Computed values

Formula; Symmetry; Theory; Atomic volume [Å³/atom]
Al2 Au1 Pt1 Zr2; P6̄m2, No. 187; r2SCAN meta-GGA; 18.0
Au2 Zn5; C2/c, No. 15; r2SCAN meta-GGA; 16.2
Co4 Pd1 Se8; F4̄3m, No. 216; r2SCAN meta-GGA; 19.1
CsLi2CeCl6; R-3; r2SCAN+U; 32.7
Br2 F1 Ga1; Pnna, No. 52; r2SCAN+rVV10; 28.4
C₃H₆N₁₄O₂; P1̄, No. 2; r2SCAN+rVV10; 9.4
Hf1 Ti5; Immm, No. 71; r2SCAN meta-GGA; 18.2
Gd6 Np1 O12; R3̄, No. 148; r2SCAN meta-GGA; 14.6
Hf4CTe5; C2/m; r2SCAN meta-GGA; 24.9
Ga12 La4 Ni1; Im3̄m, No. 229; r2SCAN meta-GGA; 20.5
C₁₀H₁₃N₃O₇; P2₁, No. 4; r2SCAN+rVV10; 9.7
ordered Ba₀.₅Ca₀.₅ZrO₃; Cmmm, No. 65; r2SCAN meta-GGA; 14.2
Ba3Ag2Al4; C2/m; r2SCAN meta-GGA; 30.1
Br1 Cl2 Cr1 K1; P4/mmm, No. 123; r2SCAN+U+rVV10; 25.3
Y2AgGa3; P3m1; r2SCAN meta-GGA; 20.9
Au1 Cu2 Y2; P4/mbm, No. 127; r2SCAN meta-GGA; 19.8
Ti6RuSi2; P-62m; r2SCAN meta-GGA; 15.7
Cu2 Ga1 Y1 Zn1; Imm2, No. 44; r2SCAN meta-GGA; 16.8
Ni3 Ta1 Zn2; P4/mmm, No. 123; r2SCAN meta-GGA; 12.4
C₃₂H₂₂F₂N₆NiS₄; P1̄, No. 2; r2SCAN+rVV10; 10.9
Ca2 In7 Sn2; C2/m, No. 12; r2SCAN meta-GGA; 27.4
Ga1 Si1 Ta4; P4/mcc, No. 124; r2SCAN meta-GGA; 16.4
Ti4CrMn5; P4/mmm; r2SCAN meta-GGA; 13.9
Au1 Bi1 Pd2; P4/mmm, No. 123; r2SCAN meta-GGA; 18.4
Cr4 Nb1 Sc1; F4̄3m, No. 216; r2SCAN meta-GGA; 14.9
K2 Li1 Nb1 O4; P2₁/c, No. 14; r2SCAN meta-GGA; 16.3
Ag1 Cu1 F6 Li2; P2₁/c, No. 14; r2SCAN+U; 11.2
Al1 Ca1 Ga1; P4/nmm, No. 129; r2SCAN meta-GGA; 22.1
Ga6 La1 Pd4; P6̄m2, No. 187; r2SCAN meta-GGA; 17.2
Cu5 La2 Zn1; Cmcm, No. 63; r2SCAN meta-GGA; 18.6
Ag2 K2 Pu1 Se4; C2/m, No. 12; r2SCAN+rVV10; 26.3
Hf1 N4 Pu2 U1; P2/m, No. 10; r2SCAN meta-GGA; 14.1